Computed values

Task: estimate the r²SCAN+U+rVV10 result for Cu4WO5 [No. 129].
Answer: net magnetization 0.00 μ_B/atom

Task: estimate the BEEF-vdW result for Y5Th3O13 [No. 148] (remark: the magnetic order is undecided).
Answer: net magnetization 0.05 μ_B/atom